DFT results

InGaZnO₄ in a low-density amorphous state at 4.75 g/cm³, O atom (bonded to 2 In and 2 Zn; 2.37 Å from the defect) at an O vacancy holding one H (charge -1; as H on metal; the missing O was bonded to 1 In and 3 Zn; nearest metals Zn at 1.7 Å, In at 2.0 Å, Zn at 2.3 Å, Zn at 3.1 Å and Zn at 3.2 Å) / HSE06 on r2SCAN geometries (remark: such values missed their lab check; a learned potential made the glass; it may ionize in a larger cell; metals trap two of the electrons, and in HSE06 such forms are almost never as stable as charge +1) / nuclear quadrupole coupling constant C_Q of ¹⁷O -2.09 MHz
bare Ru(0001) surface, reaction [C2H3O2]* + AlMe3 → Me* + [C2H3O2]AlMe2* (AlMe3 = trimethylaluminium) at a full inhibitor layer of acetic acid (bound by AcOH → C2H3O2* + ½ H2; 7.6 per nm²), less one molecule per cell,, supercell area of 1.57 nm² / r2SCAN+rVV10 (remark: an unconfirmed saddle) / interatomic distance between the reacting aluminum and oxygen atoms at the transition state 2.77 Å / interatomic distance between the reacting aluminum and carbon atoms at the transition state 1.97 Å / interatomic distance between the reacting carbon and ruthenium atoms at the transition state 2.49 Å
α-cristobalite SiO₂(101) with an F coverage of 4.9 nm⁻², ligand transfer F* + GeCl4 → Cl* + GeFCl3, which hands Cl to a top Si atom (originally bonded to 3 O and 1 F), cell area 1.63 nm² / transition-state theory on RPBE//r2SCAN+rVV10 (remark: r2SCAN+rVV10 missed its lab check on barriers) / log10 of the rate per vacant site in s⁻¹ for barrier crossing from the gas phase, 1 Torr and 150 °C -32.3 / log10 of the rate per vacant site in s⁻¹ for barrier crossing from the gas phase, 1 Torr and 250 °C -26.0 / log10 of the rate per vacant site in s⁻¹ for barrier crossing from the gas phase, 1 Torr and 350 °C -21.6
reaction Mo(C6H6)(CO)3(g) + 3 N2O(g) → Mo(s) + C6H6(g) + 3 CO2(g) + 3 N2(g) / optB88-vdW//rev-vdW-DF2 (remark: this method missed its lab check, putting depositions too far uphill) / reaction energy (electronic) -8.24 eV / Gibbs reaction energy at 200 °C, all gases at 1 bar each -10.25 eV / Gibbs reaction energy at 300 °C, all gases at 1 bar each -10.64 eV / Gibbs reaction energy at 400 °C, all gases at 1 bar each -11.03 eV
unsupported 8-cation-layer (101) slab cleaved from ferroelectric o-HfO₂ (Pca21), polar axis along c, 2 O per surface replaced by 2 F each, per 36 Å² cell / PBEsol on r2SCAN+rVV10 geometries (remark: not checked against measurements; includes the effect of the field from its faces' net charge; it may have no barrier to the lower form; only metastable) / area-normalized excess energy ΔE/2A (average of both faces, relative to the crystal and free HF and H₂O at 0 K) -0.177 J/m² / ΔE vs. bulk m-phase (P21/c) and free HF and H₂O at 0 K 9.6 meV per cation / total-energy change per oxygen atom of the bare film replaced by 2 F, with uptake of HF and release of H₂O (exothermic if negative) -2.439 eV
otherwise H-terminated Si(001)-(2×1) with rebonded SB steps, reaction SnH4(g) → SnH3* + H* (dissociative adsorption) at two neighbouring rebonded atoms at a step's foot (bare Si and bare Si), surface supercell of 4.73 nm² / ωB97M-V//r2SCAN+rVV10 (remark: not checked against measurements) / reaction energy relative to the separated reactants -3.14 eV
beta-Si₃N₄, rhodium dopant on a silicon site, total spin moment of 0 μB in the -3 charge state and 1 μB in the -4 charge state / r2SCAN + one-dimensional multiphonon theory with HSE06 coupling (remark: one charge is never the lowest (negative U); the spin is unsure; an unsure charge correction; the repulsion is overstated; such values missed their lab check badly, and real capture can be far faster) / electron capture cross-section σn at 300 K via direct multiphonon emission, defect charge q = -3 before capture 6.1e-23 cm²
the gas-phase dissociative ionization e⁻ + TaMe2 → TaMe + CH3⁺ + 2 e⁻ / r2SCAN-D4//ωB97X-D3(BJ) (remark: not checked against measurements) / thermodynamic energy threshold E_thr at 0 K 13.38 eV